DFT results

compound	case	method	remark	result
freestanding HfO2 membrane with (110) faces and 3 cation layers, derived from the tetragonal P42/nmc polymorph	Miller indices referred to a 3.6 × 3.6 × 5.2 Å cell, clean surface	r2SCAN+rVV10	not checked against measurements; the film left that phase as it relaxed, and what it became depends on the search	spacing between cation layers 1 and 2 (counted from the surface, mean of both faces) 2.714 Å
freestanding Hf0.5Zr0.5O2 membrane with (011) faces and 12 cation layers, derived from the centrosymmetric Pbcn polymorph	indexing cell: 4.9 × 5.7 × 5.2 Å, cation order: alternating Hf/Zr planes, adsorbates: none	r2SCAN+rVV10	not checked against measurements	spacing between cation layers 1 and 2 (counted from the face with the higher vacuum level) 1.555 Å; spacing between cation layers 2 and 3 (counted from the face with the higher vacuum level) 1.963 Å; spacing between cation layers 3 and 4 (counted from the face with the higher vacuum level) 1.999 Å; spacing between cation layers 4 and 5 (counted from the face with the higher vacuum level) 1.873 Å; spacing between cation layers 5 and 6 (counted from the face with the higher vacuum level) 1.906 Å; spacing between cation layers 6 and 7 (counted from the face with the higher vacuum level) 1.949 Å
isolated slab with 2 metal-atom layers built from bulk P21/c ZrO2 in the (-111) orientation	4 H2O(ads) per side per cell, cell area 44 Å²	r2SCAN+rVV10	not checked against measurements	spacing between cation layers 1 and 2 (counted from the surface, mean of both faces) 3.151 Å
unsupported ultrathin film of alpha-phase Al2O3 (corundum, R-3c) consisting of 8 cation layers parallel to (01-12)	indexing cell 4.8 Å × 4.8 Å × 13.0 Å, H2O uptake of 3 per 24 Å² per side	r2SCAN+rVV10	not checked against measurements	spacing between cation layers 1 and 2 (counted from the surface, mean of both faces) 1.438 Å; spacing between cation layers 2 and 3 (counted from the surface, mean of both faces) 2.057 Å; spacing between cation layers 3 and 4 (counted from the surface, mean of both faces) 1.417 Å; spacing between cation layers 4 and 5 (counted from the surface, mean of both faces) 2.057 Å